formula, case, theory, remark, average H–Sn bond length over 3 bonds to the defect H [Å]
cassiterite (SnO₂), "vacancy-H pair (Va_{O}–Hᵢ), charge state +1, C_2v symmetry", PBEsol at r2SCAN's lattice, the H fills the vacancy, 2.137